{"compound": "(0001) surface of fluorinated α-Al2O3, 15.3 F atoms/nm²", "system": "ligand transfer F* + SiCl2(CH3)2 → Cl* + SiFCl(CH3)2, which hands Cl to a top Al atom (originally bonded to 3 O and 3 F), lateral cell area of 1.37 nm²", "method": "rev-vdW-DF2//r2SCAN+rVV10", "remark": "not checked against measurements; a surface atom is also pulled from its site; the product has a lower form", "E_rxn, isolated reactants to isolated products [eV]": 2.49, "reaction energy of the product desorption step [eV]": 1.09}
{"compound": "bare TiN(100)", "system": "reaction [C6H6N]* + WF6 → F* + [C6H6N]WF5 at a full inhibitor layer of aniline (bound by aniline → C6H6N* + ½ H2; 4.5 per nm²), 1.78 nm² cell", "method": "r2SCAN+rVV10", "remark": "not checked against measurements; in the adsorbed product the ligand only bridges to the surface; other bonds change too", "E(adsorbed products) − E(separated reactants) [eV]": -1.18}
{"compound": "reaction RuO(dmbd)* → Ru(dmbd)* + O* on Ru(10-15)", "system": "dmbd: 2,3-dimethylbutadiene", "method": "r2SCAN+rVV10//rev-vdW-DF2", "remark": "this method puts whole depositions too far uphill", "reaction energy at infinite separation of the adsorbed species [eV]": -0.49}
{"compound": "the reaction H2* → 2 H* on Ir(111) precovered with 23.3 B per nm²", "system": "1.03 nm² cell", "method": "optB88-vdW//rev-vdW-DF2", "remark": "not checked against measurements; the search may have missed a lower arrangement of the layer", "reaction energy at infinite separation of the adsorbed species [eV]": -1.53}
{"compound": "reaction Ru(Me-amd)2(CO)* → Ru(Me-amd)(CO)* + Me-amd* on Al-terminated RuAl(100)", "system": "Me-amd: N,N'-dimethylacetamidinate", "method": "optB88-vdW//rev-vdW-DF2", "remark": "this method puts whole depositions too far uphill", "reaction energy at infinite separation of the adsorbed species [eV]": -0.80}
{"compound": "methylated amorphous SiO2 (a model of SiOCH), with 2.8 Si-CH3 and 1.4 OH per nm²", "system": "reaction O-H* + AlCl3 → O-AlCl2* + HCl at a full inhibitor layer of (dimethylamino)trimethylsilane (bound by SiMe3(NMe2) + H* → SiC3H9* + C2H7N; 0.7 per nm²), 1.45 nm² cell", "method": "optB88-vdW//r2SCAN+rVV10", "remark": "not checked against measurements; one patch of a glass that a learned potential made; the slab may have a lower form", "ΔE, separated reactants → separated products [eV]": 0.55}
{"compound": "RhO* + * → Rh* + O* on Rh(211), with * a surface site", "method": "r2SCAN+rVV10//rev-vdW-DF2", "remark": "this method puts whole depositions too far uphill; the slab's lower magnetic state isn't used", "reaction energy at infinite separation of the adsorbed species [eV]": 0.21}
{"compound": "a-TiSi2O6", "system": "reaction Ti-O + H2O → Ti-OH + H-O of one molecule with one Ti-O bond, at a representative 1.79 Å Ti–O bond, with the attacked Ti coordinated by 4 O, and the leaving O by 1 Si and 1 Ti at 165° to that bond", "method": "r2SCAN on r2SCAN+rVV10 geometries", "remark": "the same calculation in r2SCAN+rVV10 missed its lab check on reaction energies; a learned potential made the glass; other bonds change too; the search is unsure in glasses with a metal; the attacked bond doesn't fully break; counted from a lower form of the glass", "reaction energy ΔE referenced to the isolated molecule and the bare glass, negative if favorable [eV]": 0.22}
{"compound": "clean (110) facet of Mo", "system": "reaction [C5H7O2]* + MoOF4 → F* + [C5H7O2]MoOF3* at a full inhibitor layer of acetylacetone (enol) (bound by Hacac → C5H7O2* + ½ H2; 3.3 per nm²), lateral cell area: 1.54 nm²", "method": "optB88-vdW//r2SCAN+rVV10", "remark": "not checked against measurements", "E(adsorbed products) − E(separated reactants) [eV]": -0.81}
{"compound": "the reaction iPr-amd* → CH3CH(CH3)NCCH3* + CH3CH(CH3)N* on Al-terminated θ-CuAl2(001)", "system": "iPr-amd: N,N'-diisopropylacetamidinate", "method": "rev-vdW-DF2", "remark": "not checked against measurements", "reaction energy at infinite separation of the adsorbed species [eV]": -1.00}
{"compound": "the reaction Al(C2H5)F* → AlF* + C2H5* on Al/Ir-terminated IrAl(110)", "method": "rev-vdW-DF2", "remark": "this method puts whole depositions too far uphill", "reaction energy at infinite separation of the adsorbed species [eV]": -0.03}
{"compound": "Cu2O(100) with 5.6 bridging OH per nm² (a model of copper's native oxide)", "system": "reaction C3H9OSi* + H2O → C3H10OSi + OH* at a full inhibitor layer of (dimethylamino)trimethylsilane (bound by SiMe3(NMe2) + H* → SiC3H9* + C2H7N; 2.8 per nm²), 1.43 nm² cell", "method": "optB88-vdW//r2SCAN+rVV10", "remark": "r2SCAN+rVV10 missed its lab check on layers' densities and losses; the gaseous product is hardly bound there", "E(adsorbed products) − E(separated reactants) [eV]": 0.43}
{"compound": "CH3C(CH2)NCCH2(a) → CH3C(CH)NCCH2(a) + H(a) on the Si-terminated (111) face of CoSi2", "method": "RPBE//rev-vdW-DF2", "remark": "not checked against measurements", "reaction energy at infinite separation of the adsorbed species [eV]": 0.17}
{"compound": "reaction SiN* → N* + Si* on Ru/Si-terminated CsCl-type RuSi(110)", "method": "r2SCAN+rVV10//rev-vdW-DF2", "remark": "not checked against measurements", "reaction energy at infinite separation of the adsorbed species [eV]": 0.70}
{"compound": "(CH3)3CN* → CH3C(CH2)(CH3)N* + H* on the Mo/Si-terminated (110) surface of tetragonal MoSi2", "method": "rev-vdW-DF2", "remark": "not checked against measurements", "reaction energy at infinite separation of the adsorbed species [eV]": 0.50}
{"compound": "reaction acac* → CH3C(CH)O* + CH3CO* on Al/Co-terminated CoAl(110)", "system": "acac: acetylacetonate", "method": "r2SCAN+rVV10//rev-vdW-DF2", "remark": "not checked against measurements; the slab's lower magnetic state isn't used", "reaction energy at infinite separation of the adsorbed species [eV]": -0.05}
{"compound": "the reaction Mo((CH3)3CNH)N* → Mo((CH3)3CN)N* + H* on Mo/N-terminated β-Mo2N(001)", "method": "rev-vdW-DF2", "remark": "this method puts whole depositions too far uphill; the program warned about an electronic state", "reaction energy at infinite separation of the adsorbed species [eV]": -0.17}
{"compound": "amorphous Si2N2O substrate exposing 1.7 NH2, 3.4 OH and 3.4 NH sites per square nanometer", "system": "reaction Hf(NMe2)4 → HfC8H24N4(H)* (in which the surface's O-H bond parts, with what it took from the surface in brackets; Hf(NMe2)4 = tetrakis(dimethylamido)hafnium), lateral cell area: 1.18 nm²", "method": "optB88-vdW//r2SCAN+rVV10", "remark": "not checked against measurements; its edge-sharing tetrahedra may be unusually reactive; one patch of a glass that a learned potential made; the slab has a lower form", "E(adsorbed products) − E(separated reactants) [eV]": -1.68}
{"compound": "SiBr2Cl2(a) → SiBrCl2(a) + Br(a) on the Si-terminated (10-12) face of NbSi2", "method": "RPBE//rev-vdW-DF2", "remark": "not checked against measurements", "reaction energy at infinite separation of the adsorbed species [eV]": -0.88}
{"compound": "amorphous WO3, OH coverage 4.1 nm⁻² (native WOx model)", "system": "reaction MoO2(acac)2 → MoO2(acac)* + acac* (MoO2(acac)2 = bis(acetylacetonato)dioxomolybdenum), lateral cell area: 1.46 nm²", "method": "HSE06-D3(BJ)//r2SCAN+rVV10", "remark": "not checked against measurements; one patch of a glass that a learned potential made", "E(adsorbed products) − E(separated reactants) [eV]": -1.81}
{"compound": "AlF(ad) + H(ad) → Al(ad) + HF(ad) on Al/Ni-terminated NiAl(110)", "method": "rev-vdW-DF2", "remark": "this method puts whole depositions too far uphill", "reaction energy at infinite separation of the adsorbed species [eV]": 2.37}
{"compound": "reaction ZrI4* + SiH3* → ZrI3* + SiH3I* on Si-terminated ZrSi2(021) (axes c < a < b)", "method": "rev-vdW-DF2", "remark": "this method puts whole depositions too far uphill", "reaction energy at infinite separation of the adsorbed species [eV]": 0.86}
{"compound": "reaction TiBr4* + SiCl3* → TiBr3* + SiBrCl3* on Si-terminated TiSi(210) (axes b < c < a)", "method": "r2SCAN+rVV10//rev-vdW-DF2", "remark": "this method puts whole depositions too far uphill", "reaction energy at infinite separation of the adsorbed species [eV]": 1.30}
{"compound": "Pt(CH3)_ad → Pt(CH2)_ad + H_ad on PtSi (011) (Si-terminated, axes b < a < c)", "method": "r2SCAN+rVV10//rev-vdW-DF2", "remark": "this method puts whole depositions too far uphill", "reaction energy at infinite separation of the adsorbed species [eV]": -0.05}